{"compound": "monoclinic In2Ga6As6BiP", "space_group": "Pm, No. 6", "method": "WC", "remark": "doubtful: it includes the strain energy of another functional's geometry", "mixing energy relative to InGa3As3P and InGa3As3Bi in the R3m structure [meV atom⁻¹]": 11.81}